Calculated properties

BaPt$_{4}$P$_{6}$ in #15 by r2SCAN → electron density of states mass 0.53 m_e, effective density of conduction states at 300 K 9.7e+18 per cm³, distance to the next conduction band 0.77 eV, hole mass 0.52 m_e, hole density of states mass 1.3 m_e, effective density of valence states at 300 K 3.8e+19 per cm³
calcite-type GaBO$_{3}$ in #167 by r2SCAN → electron density of states mass 0.66 m_e, effective density of conduction states at 300 K 1.3e+19 per cm³, distance to the next conduction band 2.19 eV, hole mass 2.4 m_e, hole density of states mass 10 m_e, effective density of valence states at 300 K 7.9e+20 per cm³
CaVSiO$_{5}$ in #15 by r2SCAN+U → electron density of states mass 7.4 m_e, effective density of conduction states at 300 K 5e+20 per cm³, distance to the next conduction band of its spin 0.00 eV, hole mass 5.1 m_e, hole density of states mass 6.6 m_e, effective density of valence states at 300 K 4.3e+20 per cm³
Ba$_{2}$CaGa$_{2}$As$_{4}$ in #12 by r2SCAN+rVV10 → electron density of states mass 0.50 m_e, effective density of conduction states at 300 K 8.9e+18 per cm³, distance to the next conduction band 0.73 eV, hole mass 0.69 m_e, hole density of states mass 1.7 m_e, effective density of valence states at 300 K 5.5e+19 per cm³